- MnFe₃Si₄ (space group R3, #146): r2SCAN meta-GGA log moment slope with log volume 1.04, hydrostatic bulk modulus 208 GPa
- NiAlIrO₆ (space group P-31c, #163): r²SCAN+U log moment slope with log volume 0.76, hydrostatic bulk modulus 153 GPa